Calculated properties

DFT-PBEsol gives neutral v(Hg) (site 4 of 4) in monoclinic Hg4CdAs2I4 (P21, #4) (44-atom supercell, referenced to the pure elements) a defect formation energy of 2.34 eV.

DFT-PBEsol gives neutral He(i) in β-RbCO2 (32-atom supercell, referenced to the pure elements) a defect formation energy of 0.46 eV.

N12 gives a neutral Se-on-Ga antisite (site 6 of 7) in Ga7AlTe4Se4 (P3m1) (48-atom cell, from the pure elements) (remark: doubtful: it includes the strain energy of another functional's geometry) a defect formation energy of 2.17 eV.

DFT-HSE06 gives neutral Sc(i) in tetragonal MnScAsO (P4/nmm, #129) (32-atom supercell, referenced to the pure elements) (remark: doubtful: it includes the strain energy of another functional's geometry) a defect formation energy of 1.45 eV.

r2SCAN+SOC gives neutral v(Sn) (site 2 of 3) in orthorhombic SnInNi2 (Pmm2, #25) (24-atom supercell, referenced to the pure elements) a defect formation energy of 2.53 eV.

DFT-HSE06 predicts that neutral v(Ni) (site 1 of 2) in hexagonal Ni6TaHf (P-6m2, #187) (24-atom supercell, referenced to the pure elements) (remark: doubtful: it includes the strain energy of another functional's geometry) has a defect formation energy of 1.78 eV.

r2SCAN+D4 gives neutral Al(i) in trigonal Al4In2N5As (P3m1, #156) (48-atom supercell, referenced to the pure elements) (remark: doubtful) a defect formation energy of 3.63 eV.

DFT-r2SCAN predicts that neutral v(Ir) (site 1 of 2) in tetragonal CoIr2Ru (I-4m2, #119) (32-atom supercell, referenced to the pure elements) (remark: doubtful: the cells may be in different spin or electronic states, so their differences needn't come from the stated change) has a defect formation energy of 0.93 eV.

r2SCAN+D3(BJ) predicts that neutral v(Zr) (site 1 of 3) in trigonal ordered Hf0.25Zr0.75S1.75Se0.25 (P3m1, #156) (36-atom supercell, referenced to the pure elements) has a defect formation energy of 7.78 eV.

DFT-PBEsol gives neutral v(La) in tetragonal Ag4LaMg8 (I4/mmm, #139) (52-atom supercell, referenced to the pure elements) a defect formation energy of 2.24 eV.

vdW-DF-C09 predicts that a neutral Sr vacancy in Sr2Au6Zn3 (R-3c) (44-atom cell, from the pure elements) (remark: doubtful: it includes the strain energy of another functional's geometry) has a defect formation energy of 4.98 eV.

DFT-PBEsol gives neutral Se(i) in orthorhombic Zn6S5Se (C222, #21) (24-atom supercell, referenced to the pure elements) a defect formation energy of 2.72 eV.

DFT-r2SCAN gives neutral v(Fr) in cubic MoFr2Cl6 (Fm-3m, #225) (36-atom supercell, referenced to the pure elements) (remark: doubtful: the cells may differ in a second way, such as a distortion that only some of them made, so their differences needn't come from the stated change) a defect formation energy of 4.27 eV.

PET-OMat-S (machine-learned potential) gives neutral Fe(Rh) in tetragonal RhFeBaP2 (I-4m2, #119) (25-atom supercell, referenced to the pure elements) a defect formation energy of 0.17 eV.

DFT-r2SCAN predicts that neutral H(i) in rhombohedral Sc8As3Te3Se (R-3m, #166) (30-atom supercell, referenced to the pure elements) has a defect formation energy of -0.61 eV.

DFT-PBEsol gives neutral v(Al) in gamma-AlTi (P4/mmm, #123) (aluminum-rich, 32 atoms/cell) a defect formation energy of 2.85 eV.

DFT-PBEsol gives neutral Se(As) in monoclinic TlAsSe3 (P21, #4) (40-atom supercell, referenced to the pure elements) a defect formation energy of 0.79 eV.

DFT (LDA) predicts that a neutral Cd vacancy (site 2 of 3) in PbCd5Se6 (R3) (24-atom cell, from the pure elements) (remark: doubtful: it includes the strain energy of another functional's geometry) has a defect formation energy of 2.00 eV.

r2SCAN+SOC predicts that a neutral Ca vacancy in Ca2Zn3Ga4Al (P-4m2) (40-atom cell, from the pure elements) (remark: doubtful: it includes the strain energy of another functional's geometry) has a defect formation energy of 2.97 eV.

DFT-HSE06 predicts that neutral v(Cu) (site 3 of 7) in orthorhombic ZnCu14Ge (Amm2, #38) (48-atom supercell, referenced to the pure elements) (remark: doubtful: it includes the strain energy of another functional's geometry) has a defect formation energy of 0.85 eV.

DFT-r2SCAN predicts that neutral Sb(Cd) (6-fold site) in rhombohedral InCd2SbO6 (R3, #146) (30-atom supercell, referenced to the pure elements) has a defect formation energy of 1.84 eV.

PBEsol+D3(BJ) gives neutral v(Al) (site 4 of 4) in triclinic Al4In2AsSb5 (P1, #1) (24-atom supercell, referenced to the pure elements) (remark: doubtful) a defect formation energy of 1.89 eV.

DFT-r2SCAN gives neutral v(S) in triclinic ordered PbS0.25Se0.5Te0.25 (P-1, #2) (32-atom supercell, referenced to the pure elements) (remark: doubtful) a defect formation energy of 2.42 eV.

SevenNet-l3i5 (machine-learned potential) predicts that neutral v(Sc) in tetragonal InRu3Sc4 (P4/mmm, #123) (32-atom supercell, referenced to the pure elements) has a defect formation energy of 2.27 eV.